Computed values

URuB4 in Pbam
functional: r2SCAN
mass per unit volume: 10.37 g/cc
ΔE vs. competing phases: -48 meV/atom
cohesive energy Ec: 6.66 eV/atom
DOS at EF: 0.59 per eV per atom

antiperovskite InNNd₃ in Pm3̄m
functional: PBE
mass per unit volume: 7.28 g/cc
ΔE vs. competing phases: -107 meV/atom
DOS at EF: 0.38 per eV per atom

intermetallic La₇Rh₃ in P6₃mc
functional: r2SCAN
mass per unit volume: 7.23 g/cc
ΔE vs. competing phases: -15 meV/atom
cohesive energy Ec: 4.96 eV/atom
DOS at EF: 1.04 per eV per atom

copper vanadium fluoride CuVF₈ in P1̄
functional: r2SCAN+U
mass per unit volume: 3.51 g/cc
ΔE vs. competing phases: 142 meV/atom